{"compound": "PtSeO4", "space_group": "Cmcm", "system": "at 5 GPa", "method": "r2SCAN+rVV10", "conduction-band effective mass [m0]": 0.53}